Pm-3m TbHg(110) on C2/c YNbO4(010) was studied in r2SCAN+rVV10, where its minimum interfacial distance equals 2.16 Å and its interfacial dipole energy equals -0.0181 eV.
Within r2SCAN+rVV10, Fm-3m Cu(111) on P63/mmc NiSb(0001), fit 4 is found to have a minimum interfacial distance of 2.27 Å and a Φ(Cu) − Φ(NiSb) of 0.224 eV.
Within r2SCAN+rVV10, TaO2(100) on a rhombohedral Al2O3(01-12) substrate, fit 2 is found to have a minimum interfacial distance of 1.74 Å and an interfacial dipole energy of 1.17 eV.
P-3m1 Sb2Te(0001) on R-3m KLaO2(10-14), fit 2 was studied in r2SCAN+rVV10, where its minimum interfacial distance equals 3.09 Å and its interfacial dipole energy equals 0.803 eV.
Within r2SCAN+rVV10, Cu3TaS4(100) on a MgAl2O4(100) substrate, fit 2 is found to have a minimum interfacial distance of 1.94 Å.
Al(111) on a LaCuO2(01-12) substrate was studied in r2SCAN+rVV10, where its minimum interfacial distance equals 1.79 Å and its interfacial dipole energy equals 1.48 eV.
Within r2SCAN+rVV10, Ti2GaN(0001) on an OsAs2(010) substrate is found to have a minimum interfacial distance of 2.53 Å and an interfacial dipole energy of 0.219 eV.
Within r2SCAN+rVV10, Mo3B2(110) on a Mg2Sn(111) substrate is found to have a minimum interfacial distance of 2.77 Å and an interfacial dipole energy of 1.82 eV.
RbPrSe2(10-14) on a B6P(10-11) substrate was studied in r2SCAN+rVV10, where its minimum interfacial distance equals 2.05 Å and its interfacial dipole energy equals -2.42 eV.
Within r2SCAN+rVV10, Ir(110) on a ZrGeTe4(010) substrate is found to have a minimum interfacial distance of 2.58 Å and an interfacial dipole energy of 0.614 eV.
Within r2SCAN+rVV10, Au(100) on a SnTe(100) substrate is found to have a minimum interfacial distance of 2.73 Å and an interfacial dipole energy of 0.865 eV.
Within r2SCAN+rVV10, NiWO4(120) on a trigonal SiO2(10-10) substrate is found to have a minimum interfacial distance of 1.65 Å and an interfacial dipole energy of -1.96 eV.
Ti2GaN(0001) on a KLuS2(0001) substrate was studied in r2SCAN+rVV10, where its minimum interfacial distance equals 3.61 Å and its interfacial dipole energy equals 2.98 eV.
Sr3SiO5(110) on a Si2N2O(100) substrate, fit 2 was studied in r2SCAN+rVV10, where its minimum interfacial distance equals 1.57 Å.
Within r2SCAN+rVV10, Ti2AlN(0001) on a CuGaO2(01-12) substrate is found to have a minimum interfacial distance of 1.90 Å and an interfacial dipole energy of 0.833 eV.
Within r2SCAN+rVV10, Pd5B2(100) on a trigonal GeO2(10-10) substrate is found to have a minimum interfacial distance of 1.33 Å.
Within r2SCAN+rVV10, Au(100) on an YSF(10-10) substrate is found to have a minimum interfacial distance of 2.46 Å and an interfacial dipole energy of 0.381 eV.
Pb(100) on a KZnF3(100) substrate, fit 2 was studied in r2SCAN+rVV10, where its minimum interfacial distance equals 3.01 Å and its interfacial dipole energy equals -0.359 eV.
Within r2SCAN+rVV10, Cmcm ZrSi2(001) on Immm Li2PdO2(001) is found to have a minimum interfacial distance of 1.83 Å and an interfacial dipole energy of 1.69 eV.
Within r2SCAN+rVV10, Fm-3m TiN(100) on I-42d AgInTe2(110), fit 3 is found to have a minimum interfacial distance of 2.83 Å and an interfacial dipole energy of -2.09 eV.
Re(0001) on a Mg2V2O7(001) substrate was studied in r2SCAN+rVV10, where its minimum interfacial distance equals 2.06 Å and its interfacial dipole energy equals 0.560 eV.
Within r2SCAN+rVV10, Pnma Co2Si(101) on I-42d CuBS2(110) is found to have a minimum interfacial distance of 1.94 Å and an interfacial dipole energy of 0.346 eV.
SrPd5(10-10) on a BaMoO4(001) substrate was studied in r2SCAN+rVV10, where its minimum interfacial distance equals 2.50 Å and its interfacial dipole energy equals 0.0718 eV.
Within r2SCAN+rVV10, cubic TaN(100) on a BaAgSb(10-10) substrate is found to have a minimum interfacial distance of 2.30 Å and an interfacial dipole energy of -0.0725 eV.